First-principles data

[BEEF-vdW] PdPtTe4 (C2/m), (110) face, 11.9 Å film: work function φ = 4.9 eV
[DFT-HSE06] Pb2TeSe (Pmmm): formation energy from the elements = -0.5 eV/atom
[DFT-r2SCAN] AlInZnTe4 (I-4): theoretical largest energy gap near the Fermi level = 1.549 eV, theoretical energy of the lowest unoccupied state relative to the highest occupied state = 1.549 eV
[DFT-r2SCAN] AgSnCrSe3 (Cmcm), (010) surface, 21.5 Å film: specific surface energy = 0.2 J/m2